Calculations on Ag2PS5 (Cm) with r²SCAN+rVV10 yield a width of the hyperbolic region of 0.20 eV and an avg. Im ε_inter for λ from 800 to 2500 nm of 3.7.